Computed values

HSE predicts that Nb2Sn [Fmmm, no. 69] has a theoretical band gap of 0.00 eV.
SG4 gives Al2GeS [I-42d, no. 122] (-0.5% biaxial strain parallel to (110)) a volume of 21.4 Å³ per atom.
Measurements on unstrained BeO (P63mc) find a band gap of 10.6 eV. r²SCAN predicts that bromellite (BeO) (-1% biaxial strain parallel to (10-10)) has a theoretical band gap of 8.67 eV.
PBEsol+U predicts that Gd2Ir3Ga [R-3m, no. 166] has a density of states within about 0.4 eV of the Fermi level of 0.607 states/eV per atom, a spin polarisation near the Fermi level of 6.83 % and a largest spin moment on one atom of 6.928 μB.